{"formula": "Si3N4 on the polar faces of Al0.25Ga0.75N", "case": "N atom (bonded to 1 Si at 1.84 Å, 1 Al at 1.91 Å and 2 Ga at 1.98 to 2.06 Å; 5.1 Å from the defect's centre; 0.7 Å into the Al0.25Ga0.75N from the interface at the N face (000-1) of Al0.25Ga0.75N) at an N vacancy (charge +2; spin moment 1 μB; 1.8 Å into the amorphous Si3N4 from the interface at the N face (000-1) of Al0.25Ga0.75N) in a stack", "xc": "HSE06 ΔSCF", "remark": "atoms' shifts narrowly missed their lab check; one small model of the interface; the mean of any spin-split line; not converged with the cell's size", "N 1s XPS chemical shift relative to the average binding energy inside defect-free Al₀.₂₅Ga₀.₇₅N [eV]": 1.26}
{"formula": "pristine W(110)", "case": "N atom (in C4H12N2Sn; bonded to 2 C and Sn, and to W of the surface) of reacted Sn(NMe2)4 (split into C4H12N2Sn (on W) and 2 × C2H6N (on W)), 0.88 nm⁻² coverage", "xc": "r²SCAN ΔSCF on r²SCAN+rVV10 geometries", "remark": "not checked against measurements; other products may be lower", "work-function-corrected N 1s binding energy shift (adsorbate-free surface Φ added) from N bonded to 2 C and Sn in tetrakis(dimethylamido)tin(IV) vapour [eV]": 0.02, "initial-state component of the N 1s chemical shift with respect to nitrogen bonded to 2 C and one Sn in gaseous tetrakis(dimethylamino)tin, after adding the work function of the surface before adsorption [eV]": 2.36, "final-state (screening) part of the N 1s shift (relative to N bonded to 2 C and Sn in gaseous Sn(NMe2)4, after adding the adsorbate-free surface's work function) [eV]": -2.34}
{"formula": "pristine Rh(111)", "case": "N atom (in H3N2; bonded to H and N, and to 2 Rh of the surface) of the adsorbed product of the step N2H4 → NHNH2* + H* (N2H4 dissociates at a bond to H), 1.01 nm⁻² coverage", "xc": "RPBE ΔSCF on r²SCAN+rVV10 geometries", "remark": "not checked against measurements; the product may have lower forms", "N 1s XPS chemical shift vs. N bonded to 2 H and N in N₂H₄ vapor with the adsorbate-free substrate's work function added [eV]": -1.65}
{"formula": "ZnGaInO₄", "sg": "P2/m, monoclinic", "case": "N–H complex (N_O–Hᵢ), Ga and Zn ordered in rows, charge 0, on the O site with 2 Ga at 1.90 Å and 2 Zn at 1.99 to 2.34 Å, atom: N with 1 H at 1.02 Å, 2 Ga at 1.92 Å and 1 Zn at 2.01 Å, part of the defect", "xc": "PBEsol ΔSCF on r²SCAN geometries", "remark": "such values missed their lab check", "ΔE_B(N 1s) relative to N_O (q = -1) [eV]": 1.48}
{"formula": "GaN capped with SiO₂ on its polar surfaces", "case": "N atom (bonded to 4 Ga at 1.90 to 2.05 Å; 5.2 Å from the defect's centre; 0.8 Å into the GaN from the interface at the N face (000-1) of GaN) at an N vacancy (charge +1; 5.9 Å into the GaN from the interface at the N face (000-1) of GaN) in a stack", "xc": "r²SCAN ΔSCF on HSE06 geometries", "remark": "atoms' shifts narrowly missed their lab check; one small model of the interface", "ΔE_B(N 1s) relative to the same atom in the defect-free system [eV]": 0.32}
{"formula": "CoSi₂(111) (bare, Si-Co-Si termination)", "case": "N atom (bonded to H and 2 C, and to Si of the surface) of intact adsorbed HNMe2, 0.91 nm⁻² coverage", "xc": "r²SCAN ΔSCF on r²SCAN+rVV10 geometries", "remark": "not checked against measurements", "core-level N 1s binding-energy shift (relative to N bonded to H and 2 C in gaseous HNMe2, after adding the adsorbate-free surface's work function) [eV]": 1.17, "initial-state part of the N 1s shift (relative to N bonded to H and 2 C in gaseous HNMe2, after adding the adsorbate-free surface's work function) [eV]": 4.13, "final-state (screening) part of the N 1s shift (relative to N bonded to H and 2 C in gaseous HNMe2, after adding the adsorbate-free surface's work function) [eV]": -2.96}
{"formula": "Ir(111), with a quarter layer of O in fcc hollows (2×2)", "case": "N atom (bonded to 2 N, and to Ir of the surface) of intact adsorbed benzotriazole, coverage 0.98 per nm²", "xc": "r²SCAN ΔSCF on r²SCAN+rVV10 geometries", "remark": "not checked against measurements", "core-level N 1s binding-energy shift (relative to N bonded to 2 N in gaseous benzotriazole, after adding the adsorbate-free surface's work function) [eV]": 0.29, "initial-state part of the N 1s shift (relative to N bonded to 2 N in gaseous benzotriazole, after adding the adsorbate-free surface's work function) [eV]": 3.03, "final-state (screening) part of the N 1s shift (relative to N bonded to 2 N in gaseous benzotriazole, after adding the adsorbate-free surface's work function) [eV]": -2.74}
{"formula": "Al₀.₂₅Ga₀.₇₅N capped with SiO₂ on its polar surfaces", "case": "N atom (bonded to 1 H at 1.02 Å, 2 Al at 1.90 Å and 1 Ga at 1.95 Å; 0.9 Å into the Al0.25Ga0.75N from the interface at the N face (000-1) of Al0.25Ga0.75N) in a stack", "xc": "HSE06 ΔSCF", "remark": "atoms' shifts narrowly missed their lab check; one small model of the interface", "ΔE_B(N 1s) referenced to the average line position inside the Al₀.₂₅Ga₀.₇₅N [eV]": 0.77}
{"formula": "beta-Si₃N₄", "sg": "P6₃/m, hexagonal", "case": "O–O complex (Oᵢ–Oᵢ), charge -2, on the N site with 3 Si at 1.73 to 1.74 Å, atom: N with 1 N at 1.45 Å and 2 Si at 1.67 to 1.90 Å, part of the defect", "xc": "HSE06 ΔSCF on r²SCAN geometries", "remark": "such values missed their lab check", "N 1s XPS chemical shift vs. the mean of all nitrogen sites in the defect-free crystal [eV]": -1.32}
{"formula": "α-cristobalite SiO₂(101) surface with 4.9 single silanol groups per nm²", "case": "N atom (in a molecule with no bond to the surface; bonded to H, C and Si; accepting an H bond from O, donating an H bond to O; one of 2 alike) of intact adsorbed SiH2(NHtBu)2, 0.61 nm⁻² coverage", "xc": "r²SCAN ΔSCF on r²SCAN+rVV10 geometries", "remark": "not checked against measurements", "core-level N 1s binding-energy shift (relative to N bonded to H, C and Si in gaseous SiH2(NHtBu)2) [eV]": 0.61, "initial-state part of the N 1s shift (relative to N bonded to H, C and Si in gaseous SiH2(NHtBu)2) [eV]": 1.35, "final-state (screening) part of the N 1s shift (relative to N bonded to H, C and Si in gaseous SiH2(NHtBu)2) [eV]": -0.74}
{"formula": "clean m-HfO₂(-111)", "case": "N atom (in C3H8N; bonded to 2 C, and to Hf of the surface) of the adsorbed product of the step Hf(NEtMe)4 → Hf(NEtMe)3* + NEtMe*, 0.76 nm⁻² coverage", "xc": "r²SCAN ΔSCF on r²SCAN+rVV10 geometries", "remark": "not checked against measurements; the product may have lower forms", "nitrogen 1s core-level shift (CLS) from the N site with 2 C and one Hf as nearest neighbours in an isolated Hf(NEtMe)4 molecule [eV]": -0.81, "N 1s initial-state shift vs. N bonded to 2 C and Hf in TEMAHf vapor [eV]": 0.21, "N 1s BE shift due to core-hole screening, relative to N coordinated by 2 C and Hf in gas-phase TEMAH [eV]": -1.02}
{"formula": "pristine Ru(0001)", "case": "N atom (bonded to 2 C and Si) of intact adsorbed SiH3(NiPr2), 0.99 nm⁻² coverage", "xc": "r²SCAN ΔSCF on r²SCAN+rVV10 geometries", "remark": "not checked against measurements; at best metastable, as a reacted form is lower", "N 1s binding energy shift relative to N bonded to 2 C and Si in gas-phase SiH₃(NiPr₂), with the work function of the adsorbate-free surface added [eV]": -0.36, "initial-state part of the N 1s shift (relative to N bonded to 2 C and Si in gaseous SiH3(NiPr2), after adding the adsorbate-free surface's work function) [eV]": 1.67, "final-state (screening) part of the N 1s shift (relative to N bonded to 2 C and Si in gaseous SiH3(NiPr2), after adding the adsorbate-free surface's work function) [eV]": -2.03}
{"formula": "4H-SiC", "case": "N–O complex (N_C–Oᵢ), 4H polytype, charge +1, on the C site with 4 Si at 1.88 to 1.90 Å, atom: N with 4 Si at 1.82 to 2.03 Å and 1 O at 2.25 Å, part of the defect", "xc": "r²SCAN ΔSCF", "remark": "such values missed their lab check", "ΔE_B(N 1s) relative to N_C (q = +1) [eV]": -0.33, "initial-state N 1s binding-energy shift with respect to the N_C defect with charge +1 [eV]": -0.43, "final-state contribution to the N 1s core-level shift relative to N on the C site in charge state +1 [eV]": 0.10}
{"formula": "pseudomorphic Al₀.₂₅Ga₀.₇₅N/GaN(0001)", "case": "N atom (bonded to 1 Al at 1.91 Å and 3 Ga at 1.95 Å; 5.1 Å from the defect's centre; 4.2 Å into the Al0.25Ga0.75N from the interface at the N face (000-1) of GaN) at an N vacancy (charge +1; 0.9 Å into the GaN from the interface at the N face (000-1) of GaN) in a stack", "xc": "PBEsol ΔSCF on HSE06 geometries", "remark": "atoms' shifts narrowly missed their lab check; one small model of the interface; the alloy is an ordered stand-in", "ΔE_B(N 1s) relative to the same atom in the defect-free system [eV]": 0.34, "initial-state N 1s binding energy shift relative to the same atom in the defect-free structure [eV]": 0.38, "final-state (screening) contribution to the N 1s binding energy shift relative to the same atom in the defect-free structure [eV]": -0.04}
{"formula": "zinc-blende GaAs", "sg": "F-43m", "case": "As on Ga's site next to N on As's site, charge 0, atom: N with 3 Ga at 1.92 to 1.93 Å, part of the defect", "xc": "r²SCAN ΔSCF", "remark": "such values missed their lab check; one k-point can split like atoms by about 0.3 eV", "ΔE_B(N 1s) relative to N_As (q = 0) [eV]": -1.37, "initial-state N 1s binding-energy shift with respect to the N_As defect with charge 0 [eV]": -1.49, "final-state contribution to the N 1s core-level shift relative to N on the As site in charge state 0 [eV]": 0.12}
{"formula": "m-ZrO₂", "case": "F–N complex (F_O–N_O), charge 0, on the O site with 3 Zr at 2.05 to 2.16 Å and the O site with 4 Zr at 2.15 to 2.27 Å, atom: N with 4 Zr at 2.12 to 2.22 Å, 1 F at 2.55 Å and 3 O at 2.65 to 2.73 Å, part of the defect", "xc": "PBEsol ΔSCF on r²SCAN geometries", "remark": "such values missed their lab check", "ΔE_B(N 1s) relative to N_O (q = -1) [eV]": 0.30}
{"formula": "monoclinic HfO2(010) between TiN(001) electrodes with 3.7 more O per nm²", "case": "N atom (bonded to 6 Ti at 2.08 to 2.17 Å; 3.0 Å from the defect's centre; 2.1 Å into the electrode from the electrode's outer plane) at an N vacancy (4.2 Å into the electrode from the electrode's outer plane) in a stack", "xc": "PBEsol ΔSCF on r²SCAN geometries", "remark": "atoms' shifts narrowly missed their lab check; one small model of the interface", "ΔE_B(N 1s) relative to the same atom in the defect-free system [eV]": 0.17, "initial-state N 1s binding energy shift relative to the same atom in the defect-free structure [eV]": 0.11, "final-state (screening) contribution to the N 1s binding energy shift relative to the same atom in the defect-free structure [eV]": 0.06}
{"formula": "Si4O5N2 on Si(001)", "case": "N atom (bonded to 4 Si at 1.79 to 2.02 Å; 5.9 Å from the defect's centre; 1.7 Å into the amorphous Si4O5N2 from the interface) at a Si vacancy (charge 0; 1.8 Å into the Si from the interface) in a stack", "xc": "PBEsol ΔSCF on HSE06 geometries", "remark": "atoms' shifts narrowly missed their lab check; one small model of the interface; atoms move off their sites; not converged with the cell's size", "N 1s XPS peak shift toward higher binding energy from the average position inside the amorphous Si₄O₅N₂ before the defect is introduced [eV]": 0.71, "ΔE_init(N 1s) relative to the mean binding energy inside defect-free a-Si₄O₅N₂ [eV]": 1.50}
{"formula": "p(2×2) asymmetric-dimer reconstruction of clean Si(100)", "case": "N atom (bonded to N and C, and to Si of the surface) of intact adsorbed benzotriazole, 0.85 nm⁻² coverage", "xc": "r²SCAN ΔSCF on r²SCAN+rVV10 geometries", "remark": "not checked against measurements; less sure, as electrons probably drifted into a level that the hole pulls down", "core-level N 1s binding-energy shift (relative to N bonded to N and C in gaseous benzotriazole) [eV]": 0.87, "final-state (screening) part of the N 1s shift (relative to N bonded to N and C in gaseous benzotriazole) [eV]": -2.38}
{"formula": "SiO₂/Si₃N₄ interface", "case": "N atom (bonded to 4 Si at 1.79 to 1.83 Å; 1.8 Å from the defect's centre; 5.6 Å into the amorphous Si3N4 from the interface) at a Si dangling bond (backed by three N) (charge +1; 6.4 Å into the amorphous Si3N4 from the interface) in a stack", "xc": "HSE06 ΔSCF", "remark": "atoms' shifts narrowly missed their lab check; one small model of the interface", "ΔE_B(N 1s) relative to the same atom in the defect-free system [eV]": 2.12}
{"formula": "pristine Cu(111)", "case": "N atom (in NO; bonded to O, and to 3 Cu of the surface) of reacted FNO (split into F (on Cu) and NO (on Cu)), 1.14 nm⁻² coverage", "xc": "PBEsol ΔSCF on r²SCAN+rVV10 geometries", "remark": "not checked against measurements; other products may be lower", "N 1s CLS with the bare substrate's work function added, vs. gaseous FNO (N site bonded to O and F) [eV]": -8.34}
{"formula": "Mo(110) with half a monolayer of O adsorbed at three-fold hollows in a (2×1) pattern", "case": "N atom (bonded to 5 Mo of the surface) of reacted NF3 (split into N (on Mo) and 3 × F (on Mo)), 0.89 nm⁻² coverage", "xc": "r²SCAN ΔSCF on r²SCAN+rVV10 geometries", "remark": "not checked against measurements; other products may be lower", "nitrogen 1s core-electron binding energy shift (ΔCEBE) from N bonded to 3 F in gaseous NF₃, after addition of the work function of the surface without adsorbate [eV]": -11.78, "nitrogen 1s chemical shift (initial-state part, relative to nitrogen bonded to 3 F in NF₃ vapour, after adding the work function of the surface without adsorbates) [eV]": -6.45, "core-hole relaxation component of the nitrogen 1s binding energy shift relative to N bonded to 3 F in an isolated NF₃ molecule, vacuum-aligned by adding the work function of the adsorbate-free slab [eV]": -5.33}
{"formula": "2H-WSe2", "sg": "P63/mmc", "case": "N on Se's site next to interstitial H, 2H polytype, at the measured lattice, charge 0, atom: N with 1 H at 1.02 Å and 3 W at 2.10 Å, part of the defect", "xc": "PBEsol ΔSCF on r²SCAN geometries", "remark": "such values missed their lab check", "ΔE_B(N 1s) relative to N_Se (q = -1) [eV]": 1.78}
{"formula": "h-BN", "case": "Si incorporated on the B sublattice (Si_B), at the measured lattice, charge +1, atom: N with 2 B at 1.44 Å and 1 Si at 1.66 Å, 1.7 Å from the defect", "xc": "r²SCAN ΔSCF", "remark": "such values missed their lab check", "N 1s BE shift vs. pristine crystal [eV]": 0.85, "initial-state component of the nitrogen 1s XPS chemical shift, referenced to the defect-free host [eV]": 0.87, "screening contribution to the N 1s binding-energy shift with respect to the pristine crystal [eV]": -0.02}
{"formula": "bare TiN(100) surface", "case": "N atom (bonded to 2 C and Ta; N-C 1.44 Å, N-Ta 2.06 Å) of intact adsorbed Ta(NMe2)5, 0.86 nm⁻² coverage", "xc": "r²SCAN ΔSCF on r²SCAN+rVV10 geometries", "remark": "not checked against measurements; the hole is probably overscreened in this small cell; a charge-transfer final state, so the main line may lie higher", "core-level N 1s binding-energy shift (relative to N bonded to 2 C and Ta in gaseous Ta(NMe2)5, 1.45, 1.45 and 1.98 Å from its heavy neighbours, after adding the adsorbate-free surface's work function) [eV]": -2.24, "final-state (screening) part of the N 1s shift (relative to N bonded to 2 C and Ta in gaseous Ta(NMe2)5, 1.45, 1.45 and 1.98 Å from its heavy neighbours, after adding the adsorbate-free surface's work function) [eV]": -1.70}
{"formula": "rutile SnO₂", "sg": "P4₂/mnm, tetragonal", "case": "N–Sb complex (N_O–Sb_Sn), charge 0, atom: N with 1 Sb at 1.96 Å and 2 Sn at 2.03 to 2.04 Å, part of the defect", "xc": "r²SCAN ΔSCF", "remark": "such values missed their lab check", "ΔE_B(N 1s) relative to N_O (q = -1) [eV]": 0.91, "initial-state N 1s binding-energy shift with respect to the N_O defect with charge -1 [eV]": 0.89, "final-state contribution to the N 1s core-level shift relative to N on the O site in charge state -1 [eV]": 0.02}
{"formula": "bare NiAl(110) surface", "case": "N atom (bonded to 2 C and Zr; one of 2 alike) of intact adsorbed Zr(NMe2)4, 1.08 nm⁻² coverage", "xc": "PBEsol ΔSCF on r²SCAN+rVV10 geometries", "remark": "not checked against measurements; the hole is probably overscreened in this small cell", "N 1s BE shift (adsorbate-free surface WF added, ref. N bonded to 2 C and Zr in TDMAZ gas) [eV]": 0.05}
{"formula": "Al₂O₃-on-Al₀.₂₅Ga₀.₇₅N heterostructure with (0001) substrate orientation", "case": "N atom (bonded to 4 Ga at 1.93 to 1.95 Å; 1.5 Å into the Al0.25Ga0.75N from the interface at the Ga face (0001) of Al0.25Ga0.75N) in a stack", "xc": "HSE06 ΔSCF", "remark": "atoms' shifts narrowly missed their lab check; one small model of the interface; the glass has partly ordered", "ΔE_B(N 1s) referenced to the average line position inside the Al₀.₂₅Ga₀.₇₅N [eV]": 0.13}
{"formula": "amorphous Al2O3 with 7.2 OH per nm²", "case": "N atom (in C12H31N4W; bonded to 2 C and W; accepting an H bond from O) of reacted W(NtBu)2(NMe2)2 (turned into C12H31N4W (with H from the slab, on O)), coverage 0.45 per nm²", "xc": "r²SCAN ΔSCF on r²SCAN+rVV10 geometries", "remark": "not checked against measurements; one small patch, and a learned potential made the glass; the surface is metastable, as it has a lower form; other products may be lower", "core-level N 1s binding-energy shift (relative to N bonded to 2 C and W in gaseous W(NtBu)2(NMe2)2) [eV]": 0.13, "initial-state part of the N 1s shift (relative to N bonded to 2 C and W in gaseous W(NtBu)2(NMe2)2) [eV]": 0.83, "final-state (screening) part of the N 1s shift (relative to N bonded to 2 C and W in gaseous W(NtBu)2(NMe2)2) [eV]": -0.70}
{"formula": "wurtzite AlN", "sg": "P63mc", "case": "Zn on Al's site next to a vacancy of N, charge 0, atom: N with 3 Al at 1.85 to 1.86 Å and 1 Zn at 2.02 Å, 2.0 Å from the defect", "xc": "r²SCAN ΔSCF", "remark": "such values missed their lab check", "N 1s BE shift vs. pristine crystal [eV]": -0.54, "initial-state component of the nitrogen 1s XPS chemical shift, referenced to the defect-free host [eV]": -0.31, "screening contribution to the N 1s binding-energy shift with respect to the pristine crystal [eV]": -0.23}
{"formula": "distorted cubic TaN(100) without adsorbates", "case": "N atom (in N2; bonded to N, and to Ta of the surface) of reacted N2O (split into N2 (on Ta) and O (on Ta)), 0.65 nm⁻² coverage", "xc": "r²SCAN ΔSCF on r²SCAN+rVV10 geometries", "remark": "not checked against measurements; the thin slab distorts; the surface is metastable, as it has a lower form; the slab is probably too thin, so it may be 0.4 eV off; other products may be lower", "N 1s XPS chemical shift referenced to N bonded to N in gas-phase N₂O, with the work function of the surface without adsorbate added [eV]": -5.03, "initial-state contribution to the N 1s core-level shift relative to N bonded to N in gas-phase N₂O (work function of the adsorbate-free surface added) [eV]": 0.25, "core-hole relaxation part of the work-function-corrected ΔE_B(N 1s) w.r.t. N bound to a neighbouring N in gas-phase N₂O (adsorbate-free surface's φ added) [eV]": -5.28}
{"formula": "HfO₂-on-GaN heterostructure with (0001) substrate orientation", "case": "N atom (bonded to 4 Ga at 1.93 to 1.95 Å; 6.2 Å into the GaN from the interface at the N face (000-1) of GaN) in a stack", "xc": "HSE06 ΔSCF", "remark": "atoms' shifts narrowly missed their lab check; one small model of the interface", "ΔE_B(N 1s) referenced to the average line position inside the GaN [eV]": -0.01}